Calculated properties

HgZn3S2Se2 (space group Cm, no. 8)
functional: Stillinger-Weber (force field)
cell volume per atom: 22.6 Å³/atom

Ru2CaPbO6 (space group I-42m, no. 121)
functional: LDA
cell volume per atom: 11.4 Å³/atom